Simulation summary

At the r²SCAN+U level, Ho8Cr7WO32 [I222] shows a cell volume per atom of 13.1 Å³ per atom.